DFT results

According to DFT-r2SCAN, neutral O at an interstitial site (O_i) in Ge2V (I4/mmm) (27-site supercell, μ_V at the V-rich limit) has a formation energy of 2.00 eV. According to N12, Ag2Se8Sn3(1 0 0) surface (C2/m) (12.5 Å slab) has a work function of 5.41 eV. According to DFT-PBEsol, a neutral Ba monovacancy (V_Ba) in As2BaPt2 (I4/mmm) (periodic cell with 25 atoms) has a density of states within about 0.4 eV of the Fermi level of 0.480 states/eV per atom. According to r2SCAN+D3(BJ), AgS2SbSe (Cm) (remark: doubtful: it includes the strain energy of another functional's geometry) has an energy of mixing from AgSbSe3 and AgSbS3 in the C2/m structure of 9.537 meV/atom. According to SevenNet-0 (machine-learned potential), a substitutional C impurity at the Si site (C_Si) in high-pressure clinoenstatite (MgO3Si) (C2/c) (1-in-8 replacement) has a substitution energy of 5.51 eV. At the mBEEF level, NiV2O6 (C2/c) shows a magnetic moment of 0.22 μB per atom. At the HISS level, a substitutional Cr impurity at the Mn site (Cr_Mn) in MnPt3 (P6_3/mmc) (with 25% chromium) shows a density of states within about 0.4 eV of the Fermi level of 0.379 states/eV per atom, a spin polarisation near the Fermi level of -14.97 %, a net spin moment of the cell of 21.99 μB and a largest spin moment on one atom of 4.447 μB. According to DFT-r2SCAN, the (110) surface of CuMoO4 (Cmcm) (9.6 Å film) has an electron affinity of 5.14 eV.